First-principles data

* ordered Sr0.5Ca0.5La2InN (No. 139), uniaxial strain ε = +3.6% along [110]: HSE06 hybrid DFT calculated electronic band gap 0.00 eV
* FeMnCo2Sc2Ge4 (No. 21): MACE-MPA-0 (machine-learned potential) (remark: not the ground state) volume per atom 15.1 Å^3/atom
* Mo2Si3C5 (No. 160): DFT (PBEsol) wavenumber of the lowest-lying optical phonon at the Brillouin zone centre (negative if imaginary) 71.22 1/cm
* WTiGe2Si2 (No. 22): BLYP+SOC calculated electronic band gap 0.00 eV
* PbSrNa2I6 (No. 146): HSE06 hybrid DFT calculated electronic band gap 4.18 eV
* Tl2CaO2 (No. 166): PET-OMAD-S+D3(BJ) (machine-learned potential) volume per atom 17.7 Å^3/atom
* PTe (No. 139): HSE06 hybrid DFT average DOS within approximately ±0.2 eV of the Fermi level 0.291 states/eV per atom, ⟨v_F⟩ 12.46 10⁵ m/s
* Ga2NSb (Pmc21), -2.4% uniaxial strain along [100]: PET-OMat-S (machine-learned potential) wavenumber of the lowest-lying optical phonon at the Brillouin zone centre (negative if imaginary) 54.06 1/cm
* ordered KMgP0.5As0.5 (No. 99): DFT (PBEsol) (remark: doubtful) m_h* (harmonic average over directions) 0.670 m₀
* In2AuPd (No. 123), external pressure of 5 GPa: vdW-DF3-opt2 average DOS within approximately ±0.2 eV of the Fermi level 0.268 states/eV per atom, ⟨v_F⟩ 10.36 10⁵ m/s
* Cd6S2Te3Se (No. 1): Stillinger-Weber (force field) volume per atom 29.6 Å^3/atom
* ordered BeCd0.25Zn0.75S2 (No. 156): PET-MAD-S 1.6 (machine-learned potential) G_H 40.17 GPa, Hill-averaged Young's modulus 103.2 GPa, elastic stiffness constant C11 129.9 GPa, elastic stiffness constant C12 53.88 GPa, elastic stiffness constant C13 42.71 GPa, elastic stiffness constant C33 187.3 GPa